Computed values

Zn2Ge2P3Sb (C2)
functional: PET-OMAD-S (machine-learned potential)
bulk modulus B: 71 GPa

Al1 Cu1 Ir1 Zr1 (F4̄3m)
functional: DFT (LDA)
density of electronic states g(E) within roughly 0.2 eV on either side of the Fermi level: 0.707 states/eV per atom
average Fermi velocity: 3.412 10⁵ m/s